First-principles data

formula, case, method, remark, result
gaseous BF3(PMe3), name: trifluoro(trimethylphosphine)boron, G0W0@ωB97X-D3(BJ)//ωB97X-D3(BJ), not checked against measurements, "IE of occupied level 14, numbered from the top with degenerate levels merged 23.6 eV; IE of occupied level 15, numbered from the top with degenerate levels merged 25.6 eV; IE of occupied level 16, numbered from the top with degenerate levels merged 35.6 eV; IE of occupied level 17, numbered from the top with degenerate levels merged 36.7 eV"
gaseous Ga(SiCl3)Cl2, name: dichloro(trichlorosilyl)gallium, G0W0@ωB97X-D3(BJ)//ωB97X-D3(BJ), not checked against measurements, "IE of occupied level 14, numbered from the top with degenerate levels merged 27.0 eV; IE of occupied level 15, numbered from the top with degenerate levels merged 27.8 eV; IE of occupied level 16, numbered from the top with degenerate levels merged 27.8 eV"